PBE run on PdOsMn2Sb2 (space group P-4m2) finished: mass per unit volume = 9.29 g/cm3, energy above the lowest-energy combination of other phases = 188 meV/atom, cohesive energy per atom = 4.21 eV/atom, N(EF) = 0.54 per eV per atom
r2SCAN+rVV10 run on HgSrSe2 (space group Pmc2_1) finished: mass per unit volume = 6.56 g/cm3, energy above the lowest-energy combination of other phases = 15 meV/atom, cohesive energy per atom = 3.33 eV/atom
r2SCAN run on LiBaLuS3 (space group Cmcm) finished: mass per unit volume = 5.02 g/cm3, energy above the lowest-energy combination of other phases = -22 meV/atom, cohesive energy per atom = 5.03 eV/atom
r2SCAN+U run on MnPF7 (space group Imma) finished: mass per unit volume = 2.90 g/cm3, energy above the lowest-energy combination of other phases = 14 meV/atom